Computed values

When a substrate-free Hf0.5Zr0.5O2 film with a thickness of 8 cation layers, cut parallel to the (101) plane of the polar Pca21 crystal (c-axis polarization, alternating hafnium and zirconium planes, uptake of 4 H2O per face, negative face gaining 1 H⁺ from the positive face, both per 37 Å² cell) is calculated with r2SCAN+rVV10 (remark: not checked against measurements), the surface energy γ (mean of both faces, relative to the crystal and free H2O at 0 K) is -0.50 J/m², the E_rel w.r.t. monoclinic P21/c bulk and H2O(g) at 0 K is -105.7 meV per cation, the relative energy of the parent bulk polymorph, referenced to bulk monoclinic P21/c is 38.7 meV per cation and the total adsorption energy E_ads of H2O per cell, referenced to the clean film (negative = exothermic) is -12.449 eV. We ran LDA on r2SCAN+rVV10 geometries on an unsupported (110) nanosheet comprising 4 cationic layers of m-HfO2 (P21/c) (unpassivated) (remark: not checked against measurements) and found that its surface energy γ (mean of both faces) is 1.65 J/m², its ΔE_tot w.r.t. the bulk P21/c phase is 977.5 meV per cation and its abs. face-to-face vacuum-level offset is 0.00 eV.